Computed values

We ran DFT-PBEsol on the (1 1 0) surface plane of MgSn₂Sb₂ [Cmc2₁, #36] (9.1 Å film) (remark: doubtful) and found that its density of states within about 0.2 eV of the Fermi level is 0.391 states/eV per atom. When the (1 1 0) surface plane of Sr₃CaZn₂ [P4mm, #99] (8.1 Å film) is calculated with SOGGA (remark: doubtful), the density of states within about 0.2 eV of the Fermi level is 0.947 states/eV per atom. We ran HISS on the (112̄0) surface plane of Ta₄Al₂CN [P3̄m1, #164] (6.0 Å film) and found that its density of states within about 0.2 eV of the Fermi level is 0.459 states/eV per atom. When the (101) surface of ScPd5Zn4 [P4/mmm] (9.3 Å film) is calculated with DFT (LDA) (remark: doubtful), the density of states within about 0.2 eV of the Fermi level is 0.353 states/eV per atom. We ran DFT-r2SCAN on the (110) surface of Ta5Cr [C2/m] (9.1 Å film) (remark: doubtful) and found that its density of states within about 0.2 eV of the Fermi level is 1.087 states/eV per atom. We ran DFT-PBEsol on a thin (101)-oriented layer of Mg₅Zr₄ (about 8 Å thick ({103} on the underlying tetragonal axes)) and found that its density of states within about 0.2 eV of the Fermi level is 1.120 states/eV per atom. We ran DFT-PBEsol on the (1 0 0) surface plane of TaFePt₂ [I4/mmm, #139] (3.8 Å film) and found that its density of states within about 0.2 eV of the Fermi level is 0.982 states/eV per atom and its largest spin moment on one atom is 2.525 μB. We ran r2SCAN+rVV10 on the (100) surface of ZrTi3N4 [I4/mmm] (8.6 Å film) and found that its density of states within about 0.2 eV of the Fermi level is 0.480 states/eV per atom. We ran DFT (LDA) on the (1 1 0) surface plane of VCr₃ [Cmcm, #63] (9.3 Å film) and found that its density of states within about 0.2 eV of the Fermi level is 0.840 states/eV per atom. When the (1 0 0) surface plane of CoSe₂ [C2/m, #12] (8.8 Å film) is calculated with DFT-HSE06, the density of states within about 0.2 eV of the Fermi level is 0.467 states/eV per atom. We ran MS0 on a thin (010)-oriented layer of Ba₅ZnIn₂ (about 7 Å thick (on the ordered crystal's own axes)) and found that its density of states within about 0.2 eV of the Fermi level is 0.810 states/eV per atom. When TiTa₂Ru₄Al [P4/mmm, #123] is calculated with r2SCAN+SOC, the density of states within about 0.2 eV of the Fermi level is 0.509 states/eV per atom. We ran MGGAC on the (001) surface of NbVB [I4/mmm] (6.5 Å film) and found that its density of states within about 0.2 eV of the Fermi level is 0.647 states/eV per atom. When the (1 0 0) surface plane of CaTi₂Ga₄ [I4/mmm, #139] (3.4 Å film) is calculated with DFT (LDA) (remark: doubtful), the density of states within about 0.2 eV of the Fermi level is 1.152 states/eV per atom. We ran HSEsol on the (1 0 0) surface plane of Ba₂Sr₃Pd [Immm, #71] (8.8 Å film) and found that its density of states within about 0.2 eV of the Fermi level is 0.733 states/eV per atom. When the (1 0 0) surface plane of Hf₂PtGa₂ [C2/m, #12] (9.0 Å film) is calculated with HISS+SOC, the density of states within about 0.2 eV of the Fermi level is 0.512 states/eV per atom. When a (010) film of Cu3GeO4 (about 11 Å thick (on the ordered crystal's own axes), with S for the outermost O) is calculated with DFT-r2SCAN, the density of states within about 0.2 eV of the Fermi level is 0.281 states/eV per atom, the spin polarisation near the Fermi level is -41.52 % and the largest spin moment on one atom is 0.326 μB. We ran DFT-PBEsol on the (112̄0) surface plane of Mn₂AuN [R3̄m, #166] (4.3 Å film) (remark: doubtful) and found that its density of states within about 0.2 eV of the Fermi level is 0.651 states/eV per atom, its spin polarisation near the Fermi level is -18.70 % and its largest spin moment on one atom is 2.925 μB. We ran DFT-r2SCAN on the (110) surface of PdAgZn2 [Fm-3m] (8.7 Å film) (remark: doubtful) and found that its density of states within about 0.2 eV of the Fermi level is 0.336 states/eV per atom. When the (10-10) surface of TaCo [P63/mmc] (12.9 Å film) is calculated with r2SCAN+rVV10, the density of states within about 0.2 eV of the Fermi level is 1.198 states/eV per atom. We ran vdW-DF2 on the (101̄0) surface plane of Y₂RhGa₃ [P6₃/mmc, #194] (4.7 Å film) and found that its density of states within about 0.2 eV of the Fermi level is 1.038 states/eV per atom. When the (0001) surface of Ir2In3 [P-3m1] (11.0 Å film) is calculated with DFT-HSE06, the density of states within about 0.2 eV of the Fermi level is 0.453 states/eV per atom. When the (10-11) surface of CoCu [R-3m] (8.5 Å film) is calculated with DFT-r2SCAN, the density of states within about 0.2 eV of the Fermi level is 0.599 states/eV per atom, the spin polarisation near the Fermi level is -50.18 % and the largest spin moment on one atom is 1.976 μB. We ran PBEsol+SOC on the (0001) surface plane of hexagonal UPt₃ (7.4 Å film) and found that its density of states within about 0.2 eV of the Fermi level is 1.709 states/eV per atom, its largest spin moment on one atom is 1.235 μB and its largest orbital moment on one atom, in size is 1.664 μB. When the (11-20) surface of TiTaZnC [R3m] (7.7 Å film) is calculated with HISS+SOC, the density of states within about 0.2 eV of the Fermi level is 0.394 states/eV per atom. We ran r2SCAN+SOC on the (1 1 0) surface plane of La₃Ag₄Sn₂Ge₂ [C2/m, #12] (6.5 Å film) and found that its density of states within about 0.2 eV of the Fermi level is 0.745 states/eV per atom. We ran HSE12s on PdGeSe₄ [P2/m, #10] and found that its density of states within about 0.2 eV of the Fermi level is 0.131 states/eV per atom. When the (1 1 0) surface plane of SrCa₂Al [P4mm, #99] (5.4 Å film) is calculated with DFT-HSE06 (remark: doubtful), the density of states within about 0.2 eV of the Fermi level is 0.750 states/eV per atom. When the (100) surface of YTi2Al4 [I4/mmm] (6.8 Å film) is calculated with HISS, the density of states within about 0.2 eV of the Fermi level is 0.648 states/eV per atom. We ran SG4 on the (010) surface of NbNiGe [Pnma] (5.6 Å film) and found that its density of states within about 0.2 eV of the Fermi level is 0.810 states/eV per atom. We ran TASK on the (1 1 0) surface plane of YAuAgAl [F4̄3m, #216] (7.1 Å film) and found that its density of states within about 0.2 eV of the Fermi level is 0.607 states/eV per atom. When the (1 0 0) surface plane of Ca₃Mg₂Al₇ [C2/m, #12] (9.2 Å film) is calculated with DFT-r2SCAN (remark: doubtful), the density of states within about 0.2 eV of the Fermi level is 0.420 states/eV per atom.